DFT results

[r2SCAN+rVV10] single Ir adatom on Ir(110)-(1×2), with missing rows: nearest-neighbour distance to Ir at the preferred adsorption site = 2.55 Å, height h at the preferred adsorption site, above the top atom of the clean surface = -0.02 Å, Bader charge q in the most favorable site = -0.04 e, magnitude of the adatom's Hirshfeld magnetic moment (spin only) at the lowest-energy site = 0.33 Bohr magnetons